* CaMn4Fe3O12 in Im-3, (310) surface: DFT-r2SCAN (remark: perhaps lowered by a distortion) surface energy 1.22 J/m^2
* Ti5Co2Pd13(11-1) slab in #12: DFT-r2SCAN surface energy 1.90 J/m^2
* In4Sb3As in P-43m, (311) surface: r²SCAN+rVV10 surface energy 0.66 J/m^2
* Ca3SiO5 (tricalcium silicate) in #186, (0001)-oriented surface: DFT-r2SCAN (remark: may be polar) surface energy 1.41 J/m^2